Calculated properties

We ran GGA-PBEsol on HgZn<sub>2</sub>S<sub>3</sub> (P3m1) and found that its formation enthalpy is -0.57 eV per atom.